formula & case & method & remark & result \\
\hline
WS$_{2}$ (6 layers) in stacking configuration AbA→BcB→CaC→AbA→BcB→AbA & sites lettered from the bottom, anions in capitals & LDA & not checked against measurements & mean electrostatic potential at layer 2's atoms minus layer 1's (from the bottom) -67.1 mV; mean electrostatic potential at layer 3's atoms minus layer 2's (from the bottom) -79.0 mV; mean electrostatic potential at layer 4's atoms minus layer 3's (from the bottom) -78.7 mV; mean electrostatic potential at layer 5's atoms minus layer 4's (from the bottom) -77.5 mV; mean electrostatic potential at layer 6's atoms minus layer 5's (from the bottom) 65.9 mV \\
4-layer GaS slab in the AbbA/CaaC/AccA/CaaC stacking order & sites lettered from the bottom, anions in capitals & r²SCAN+rVV10 & not checked against measurements & mean electrostatic potential at layer 2's atoms minus layer 1's (from the bottom) 17.1 mV; electron transfer upward from layer 1 to layer 2 -0.55 ×10¹² cm⁻²; mean electrostatic potential at layer 3's atoms minus layer 2's (from the bottom) 0.1 mV; electron transfer upward from layer 2 to layer 3 0.00 ×10¹² cm⁻²; mean electrostatic potential at layer 4's atoms minus layer 3's (from the bottom) -6.7 mV; electron transfer upward from layer 3 to layer 4 0.03 ×10¹² cm⁻² \\